First-principles data

Within PBEsol, PbPdF6 (space group R-3m, rhombohedral) is found to have an average volume per atom of 13.3 Å³ per atom.